Calculated properties

GGA-PBEsol predicts that Na2SiO3 in Cmc21 has a static permittivity of 5.5.

MACE-MPA-0 (machine-learned potential) gives KLiNb2O6 in R3 a shear modulus (Hill average) of 28.46 GPa and a Young's modulus (Hill average) of 71.88 GPa.

PBE+D3(BJ) gives Li3SI in R3 an elastic constant C13 of 20.55 GPa, an elastic constant C33 of 56.45 GPa, an elastic constant C44 of 9.14 GPa, a Poisson's ratio (Hill average) of 0.300, a longitudinal speed of sound in a polycrystal of 4.076 km/s and a transverse speed of sound in a polycrystal of 2.177 km/s.

LDA gives orthorhombic Mo1 Ti1 in Cmme, no. 67 a volume of 15.4 Å³ per atom.

GGA-PBEsol predicts that orthorhombic Hf1 O8 Si1 Zr2 in Pmmm, no. 47 has a mean electron mass of 0.56 electron masses.

GGA-PBEsol predicts that B2 NiMn has a density of 7.987 g/cm³, a mean distance to the nearest neighbour of 2.485 Å, a lattice constant a of 2.869 Å and a mean distance from the Mn site to its 12 nearest neighbours of 2.613 Å. In the lab, it shows a = 2.97 Å (β, cubic, powder, precipitate isolated from aged Fe-Ni-Mn martensite, X-ray diffraction).

MACE-MPA-0 (machine-learned potential) gives Ru3Cu3Al2 in R-3m (remark: without LO-TO splitting) a top optical phonon of 291 cm⁻¹.

r²SCAN gives monoclinic Mo2 W1 in C2/m, no. 12 (+3.6% shear strain between [010] and [001]) a mean distance to the nearest neighbour of 2.705 Å, a shortest distance from W to its first shell of neighbours of 2.704 Å and a longest distance from W to its first shell of neighbours of 2.763 Å.